With r2SCAN, we obtain for TiCoPt6 (P4/mmm) an electric field gradient (EFG) V$_{zz}$ at titanium nuclei of -0.85 ×10²¹ V/m², a η$_{Q}$(Ti) of 0.00, a magnitude of the Ti quadrupole coupling constant of 5.08 MHz, a highest NQR transition frequency for Ti of 1.09 MHz, an electric field gradient (EFG) V$_{zz}$ at cobalt nuclei of 0.91 ×10²¹ V/m² and a η$_{Q}$(Co) of 0.00.